Relaxed structures from a DFT study of Sc on Hf's site in HfO2 (Pca21)

They can include metastable forms and reference structures, such as a clean host or a free molecule. Learned potentials proposed many of the starting structures, and made any amorphous part.

A periodic cell (Hf47O96Sc, charge -1), relaxed in HSE06:
144
Lattice="-5.245 -10.0681 5.0615 -5.245 5.0341 -10.1229 5.245 -5.0341 -10.1229" pbc="T T T"
Hf -0.19 -1.175 -17.716
O -1.407 -4.847 -16.446
O -1.41 0.192 -16.438
O -0.696 -2.163 -15.877
Hf -2.456 -6.214 -15.177
Hf 0.176 -3.857 -15.173
Hf -2.448 -1.176 -15.176
O -3.838 -5.223 -13.913
O -1.214 -4.844 -13.914
O -3.832 -0.19 -13.914
O -1.212 0.187 -13.91
O -4.543 -7.897 -13.365
O -1.924 -7.206 -13.369
O -4.545 -2.864 -13.365
O 0.709 -2.858 -13.375
O -1.922 -2.169 -13.359
Hf -2.8 -8.895 -12.649
Hf -5.42 -6.217 -12.647
Hf -0.166 -6.2 -12.64
Hf -2.797 -3.861 -12.647
Hf 2.458 -3.88 -12.627
Hf -0.167 -1.182 -12.643
Hf -2.795 1.175 -12.645
O -4.032 -10.257 -11.385
O -1.409 -9.879 -11.386
O -4.04 -5.221 -11.384
O 1.181 -5.179 -11.416
O -1.428 -4.849 -11.384
O 3.868 -4.82 -11.396
O -4.034 -0.185 -11.386
O -1.407 0.19 -11.384
O -3.332 -7.898 -10.839
O -5.947 -7.203 -10.83
O -0.714 -7.199 -10.834
O -3.332 -2.862 -10.836
O 1.919 -2.851 -10.835
O -5.954 -2.177 -10.84
O -0.706 -2.172 -10.838
O -3.315 2.165 -10.833
Hf -2.45 -11.244 -10.112
Hf -5.077 -8.9 -10.118
Hf 0.189 -8.88 -10.118
Hf -2.458 -6.21 -10.118
Sc 2.8 -6.226 -10.09
Hf -5.081 -3.861 -10.117
Hf 0.179 -3.874 -10.119
Hf -2.452 -1.174 -10.119
Hf -5.085 1.188 -10.12
O -3.835 -10.252 -8.854
O -1.216 -9.88 -8.852
O -3.844 -5.224 -8.853
O 1.379 -5.22 -8.854
O -6.461 -4.847 -8.853
O -1.23 -4.838 -8.858
O -3.834 -0.193 -8.854
O -6.458 0.184 -8.857
O -1.212 0.189 -8.859
O 4.03 -4.83 -8.837
O -1.918 -12.242 -8.301
O -4.539 -7.896 -8.307
O 0.698 -7.905 -8.293
O -7.16 -7.205 -8.304
O -1.918 -7.2 -8.307
O 3.341 -7.214 -8.255
O -4.543 -2.864 -8.309
O 0.709 -2.855 -8.311
O -7.163 -2.174 -8.307
O -1.921 -2.168 -8.307
O -4.535 2.172 -8.312
Hf -0.173 -11.242 -7.583
Hf -2.789 -8.891 -7.587
Hf 2.455 -8.884 -7.583
Hf -5.414 -6.207 -7.587
Hf -0.161 -6.197 -7.6
Hf -8.042 -3.861 -7.583
Hf -2.794 -3.859 -7.589
Hf 2.45 -3.884 -7.609
Hf -5.416 -1.172 -7.587
Hf -0.168 -1.177 -7.59
Hf -2.796 1.176 -7.591
O -4.031 -10.251 -6.324
O 1.212 -10.258 -6.319
O -1.409 -9.875 -6.321
O -9.262 -5.233 -6.324
O -4.026 -5.223 -6.323
O 1.219 -5.227 -6.32
O -6.648 -4.844 -6.325
O -1.404 -4.841 -6.328
O -4.031 -0.187 -6.329
O -1.408 0.189 -6.33
O -0.699 -12.226 -5.763
O -3.324 -7.893 -5.774
O 1.922 -7.904 -5.759
O -5.945 -7.201 -5.776
O -0.7 -7.2 -5.774
O -8.577 -2.867 -5.778
O -3.33 -2.861 -5.785
O 1.92 -2.867 -5.779
O -5.951 -2.172 -5.778
O -0.703 -2.173 -5.786
O -3.323 2.17 -5.781
Hf 0.147 -13.948 -5.062
Hf -2.449 -11.244 -5.051
Hf -5.072 -8.89 -5.056
Hf 0.169 -8.891 -5.055
Hf -7.698 -6.207 -5.057
Hf -2.445 -6.201 -5.052
Hf -5.071 -3.858 -5.053
Hf 0.176 -3.856 -5.054
Hf -2.45 -1.172 -5.062
O -3.836 -10.25 -3.794
O -1.213 -9.877 -3.789
O -9.086 -5.224 -3.798
O -3.834 -5.215 -3.788
O -1.204 -4.851 -3.796
O -6.461 -4.846 -3.795
O -3.833 -0.191 -3.803
O -1.219 0.181 -3.803
O -4.548 -2.858 -3.253
O 0.712 -2.859 -3.251
O -1.917 -2.179 -3.268
O -1.924 -12.235 -3.239
O -4.541 -7.895 -3.245
O -7.161 -7.205 -3.247
O -1.92 -7.207 -3.246
Hf -2.793 -8.893 -2.522
Hf -5.416 -6.205 -2.523
Hf -0.172 -6.206 -2.524
Hf -2.801 -3.836 -2.497
Hf -0.191 -1.177 -2.503
O -4.034 -10.258 -1.264
O -1.416 -9.883 -1.259
O -4.034 -5.241 -1.258
O -1.413 -4.86 -1.265
O -3.328 -7.903 -0.712
O -5.951 -7.208 -0.715
O -3.347 -2.876 -0.727
O -0.698 -2.193 -0.743
Hf -2.459 -11.25 0.007
Hf -5.078 -8.898 0.009
Hf -2.457 -6.209 0.008
O -3.836 -10.252 1.267
O -3.836 -5.225 1.271
O -4.542 -7.896 1.816

A periodic cell (Hf47O96Sc, charge -1), relaxed in DD-r2SCAN (21.2% exact exchange):
144
Lattice="-5.2256 -10.0338 5.043 -5.2256 5.0169 -10.086 5.2256 -5.0169 -10.086" pbc="T T T"
Hf -0.188 -1.168 -17.654
O -1.394 -4.825 -16.388
O -1.397 0.197 -16.381
O -3.304 -2.868 -15.813
O -0.686 -2.147 -15.809
Hf -2.447 -6.191 -15.124
Hf 0.174 -3.846 -15.121
Hf -2.44 -1.17 -15.123
O -3.831 -5.211 -13.866
O -1.217 -4.822 -13.866
O -3.826 -0.195 -13.866
O -1.215 0.192 -13.863
O -4.532 -7.877 -13.306
O -1.923 -7.174 -13.31
O -4.534 -2.862 -13.306
O 0.7 -2.856 -13.316
O -1.921 -2.154 -13.3
Hf -2.788 -8.866 -12.605
Hf -5.399 -6.193 -12.603
Hf -0.163 -6.178 -12.596
Hf 2.45 -3.869 -12.584
Hf -2.785 -3.85 -12.603
Hf -0.166 -1.175 -12.6
Hf -2.784 1.169 -12.602
O 1.186 -5.169 -11.375
O 3.862 -4.795 -11.359
O -4.008 -10.228 -11.347
O -1.395 -9.84 -11.348
O -4.017 -5.209 -11.346
O -1.414 -4.827 -11.346
O -4.011 -0.191 -11.347
O -1.394 0.195 -11.346
O -3.313 -7.879 -10.789
O -5.919 -7.171 -10.781
O -0.705 -7.168 -10.784
O -3.314 -2.86 -10.786
O 1.918 -2.848 -10.786
O -5.926 -2.162 -10.79
O -0.697 -2.157 -10.789
O -3.296 2.149 -10.783
Hf -2.441 -11.203 -10.078
Hf -5.058 -8.871 -10.084
Hf 0.187 -8.852 -10.083
Hf -2.449 -6.186 -10.083
Sc 2.787 -6.2 -10.057
Hf 0.178 -3.863 -10.084
Hf -5.063 -3.85 -10.082
Hf -2.443 -1.168 -10.084
Hf -5.067 1.183 -10.085
O -3.829 -10.224 -8.825
O -1.219 -9.841 -8.823
O -3.837 -5.212 -8.824
O 1.367 -5.207 -8.823
O -6.444 -4.825 -8.824
O -1.233 -4.816 -8.829
O 4.009 -4.808 -8.809
O -3.828 -0.198 -8.825
O -6.442 0.19 -8.827
O -1.215 0.194 -8.829
O -1.917 -12.193 -8.261
O -4.528 -7.877 -8.266
O 0.689 -7.886 -8.252
O -7.14 -7.173 -8.264
O -1.917 -7.168 -8.267
O -4.532 -2.862 -8.269
O 0.7 -2.852 -8.271
O -7.142 -2.159 -8.266
O -1.92 -2.153 -8.267
O -4.525 2.158 -8.272
O 3.321 -7.181 -8.213
Hf -0.172 -11.201 -7.558
Hf -2.778 -8.862 -7.562
Hf 2.447 -8.856 -7.558
Hf -5.393 -6.184 -7.561
Hf -0.16 -6.175 -7.574
Hf -8.011 -3.85 -7.558
Hf 2.442 -3.872 -7.583
Hf -2.782 -3.848 -7.564
Hf -5.395 -1.166 -7.562
Hf -0.167 -1.171 -7.565
Hf -2.785 1.17 -7.566
O -4.008 -10.222 -6.304
O 1.216 -10.228 -6.299
O -1.396 -9.835 -6.301
O -9.219 -5.221 -6.304
O -4.003 -5.211 -6.303
O 1.222 -5.215 -6.3
O -6.615 -4.822 -6.304
O -1.391 -4.819 -6.307
O -4.008 -0.192 -6.308
O -1.395 0.195 -6.31
O -3.311 -2.859 -5.754
O -0.694 -2.158 -5.756
O -3.305 2.155 -5.75
O -0.689 -12.177 -5.732
O -3.305 -7.873 -5.743
O -5.917 -7.169 -5.745
O -0.691 -7.168 -5.743
O -8.538 -2.864 -5.747
O 1.919 -2.864 -5.748
O -5.923 -2.157 -5.747
Hf 0.147 -13.901 -5.045
Hf -2.441 -11.203 -5.035
Hf -5.054 -8.862 -5.04
Hf 0.168 -8.863 -5.039
Hf -7.67 -6.184 -5.04
Hf -2.437 -6.178 -5.036
Hf -5.053 -3.847 -5.037
Hf 0.174 -3.845 -5.037
Hf -2.441 -1.167 -5.047
O -3.829 -10.221 -3.783
O -1.216 -9.837 -3.778
O -9.059 -5.211 -3.786
O -3.828 -5.203 -3.778
O -6.445 -4.824 -3.784
O -1.208 -4.828 -3.784
O -3.827 -0.197 -3.792
O -1.222 0.187 -3.793
O -1.923 -12.186 -3.218
O -4.53 -7.876 -3.223
O -7.14 -7.173 -3.226
O -1.918 -7.175 -3.224
O -4.537 -2.856 -3.231
O 0.704 -2.857 -3.23
O -1.915 -2.164 -3.247
Hf -2.782 -8.865 -2.515
Hf -5.395 -6.182 -2.516
Hf -0.171 -6.183 -2.517
Hf -2.789 -3.826 -2.491
Hf -0.189 -1.17 -2.496
O -4.011 -10.229 -1.262
O -1.402 -9.844 -1.258
O -4.011 -5.23 -1.257
O -1.4 -4.837 -1.262
O -3.309 -7.883 -0.7
O -5.922 -7.176 -0.702
O -3.328 -2.875 -0.715
O -0.689 -2.177 -0.73
Hf -2.45 -11.209 0.005
Hf -5.059 -8.87 0.007
Hf -2.448 -6.186 0.005
O -3.83 -10.224 1.26
O -3.83 -5.213 1.263
O -4.531 -7.877 1.819

A periodic cell (Hf47O96Sc, charge -1), relaxed in r2SCAN:
144
Lattice="-5.2462 -10.0603 5.0588 -5.2462 5.0301 -10.1176 5.2462 -5.0301 -10.1176" pbc="T T T"
Hf -0.189 -1.172 -17.712
O -1.404 -4.836 -16.437
O -1.407 0.199 -16.43
O -3.316 -2.875 -15.863
O -0.688 -2.154 -15.858
Hf -2.456 -6.207 -15.174
Hf 0.175 -3.856 -15.17
Hf -2.449 -1.173 -15.173
O -3.841 -5.227 -13.907
O -1.217 -4.833 -13.907
O -3.836 -0.197 -13.907
O -1.215 0.194 -13.904
O -1.932 -7.194 -13.352
O 0.701 -2.863 -13.358
O -4.551 -7.897 -13.347
O -4.553 -2.868 -13.347
O -1.929 -2.161 -13.342
Hf -2.8 -8.89 -12.647
Hf -5.421 -6.21 -12.645
Hf -0.165 -6.194 -12.638
Hf -2.797 -3.86 -12.645
Hf 2.459 -3.879 -12.625
Hf -0.167 -1.179 -12.642
Hf -2.795 1.172 -12.644
O -4.029 -10.257 -11.38
O -1.405 -9.864 -11.381
O -4.038 -5.225 -11.379
O 1.186 -5.184 -11.409
O -1.424 -4.837 -11.379
O 3.873 -4.807 -11.392
O -4.032 -0.192 -11.381
O -1.404 0.197 -11.379
O -3.324 -7.899 -10.822
O -5.941 -7.191 -10.814
O -0.705 -7.187 -10.818
O -3.325 -2.867 -10.82
O 1.928 -2.856 -10.818
O -5.947 -2.168 -10.823
O -0.698 -2.163 -10.822
O -3.308 2.156 -10.817
Hf -2.45 -11.233 -10.111
Hf -5.078 -8.895 -10.118
Hf 0.189 -8.875 -10.117
Hf -2.458 -6.203 -10.117
Sc 2.799 -6.216 -10.093
Hf -5.082 -3.86 -10.116
Hf 0.179 -3.873 -10.118
Hf -2.452 -1.171 -10.118
Hf -5.086 1.186 -10.119
O -3.839 -10.252 -8.85
O -1.233 -4.827 -8.854
O -3.838 -0.201 -8.85
O -6.463 0.192 -8.853
O -1.216 0.196 -8.855
O -1.219 -9.866 -8.848
O -3.847 -5.227 -8.85
O 1.376 -5.221 -8.849
O -6.465 -4.836 -8.849
O 4.029 -4.819 -8.834
O -1.926 -12.226 -8.286
O -4.547 -7.896 -8.292
O 0.691 -7.905 -8.279
O -7.169 -7.193 -8.289
O -1.926 -7.188 -8.292
O -4.551 -2.868 -8.294
O 0.702 -2.858 -8.296
O -7.172 -2.165 -8.292
O -1.929 -2.16 -8.293
O -4.544 2.164 -8.298
O 3.333 -7.201 -8.238
Hf -0.173 -11.231 -7.584
Hf -2.789 -8.886 -7.588
Hf 2.456 -8.88 -7.584
Hf -5.415 -6.201 -7.587
Hf -0.161 -6.191 -7.6
Hf -8.043 -3.86 -7.584
Hf -2.794 -3.858 -7.59
Hf 2.451 -3.882 -7.609
Hf -5.417 -1.169 -7.588
Hf -0.168 -1.174 -7.591
Hf -2.797 1.173 -7.592
O -4.028 -10.25 -6.322
O 1.215 -10.257 -6.316
O -1.406 -9.859 -6.318
O -9.26 -5.236 -6.322
O -4.024 -5.226 -6.321
O 1.223 -5.23 -6.318
O -6.646 -4.833 -6.322
O -1.401 -4.83 -6.325
O -4.029 -0.194 -6.326
O -1.405 0.197 -6.328
O -3.317 -7.893 -5.761
O -5.938 -7.189 -5.763
O -0.693 -7.188 -5.761
O -8.57 -2.871 -5.765
O -3.322 -2.866 -5.771
O 1.928 -2.871 -5.766
O -5.944 -2.163 -5.765
O -0.696 -2.164 -5.773
O -3.316 2.162 -5.768
O -0.69 -12.21 -5.749
Hf 0.148 -13.938 -5.064
Hf -2.449 -11.233 -5.053
Hf -5.074 -8.886 -5.058
Hf 0.169 -8.886 -5.057
Hf -7.7 -6.2 -5.059
Hf -2.446 -6.194 -5.054
Hf -5.072 -3.857 -5.055
Hf 0.176 -3.855 -5.056
Hf -2.451 -1.17 -5.065
O -3.839 -10.249 -3.793
O -1.216 -9.862 -3.787
O -9.091 -5.227 -3.796
O -3.838 -5.218 -3.787
O -6.466 -4.835 -3.794
O -1.208 -4.839 -3.794
O -3.837 -0.199 -3.802
O -1.222 0.189 -3.803
O -1.925 -2.17 -3.256
O -1.932 -12.219 -3.227
O -4.549 -7.895 -3.233
O -7.17 -7.192 -3.235
O -1.927 -7.194 -3.234
O -4.556 -2.863 -3.241
O 0.705 -2.864 -3.24
Hf -2.794 -8.888 -2.525
Hf -5.417 -6.198 -2.526
Hf -0.172 -6.199 -2.527
Hf -2.801 -3.836 -2.501
Hf -0.19 -1.174 -2.507
O -4.032 -10.258 -1.264
O -1.412 -9.868 -1.259
O -4.032 -5.246 -1.258
O -1.41 -4.849 -1.265
O -3.32 -7.903 -0.701
O -5.944 -7.196 -0.704
O -3.339 -2.883 -0.718
O -0.69 -2.183 -0.733
Hf -2.459 -11.239 0.003
Hf -5.079 -8.893 0.005
Hf -2.458 -6.202 0.003
O -3.84 -10.252 1.266
O -3.841 -5.228 1.269
O -4.55 -7.897 1.825
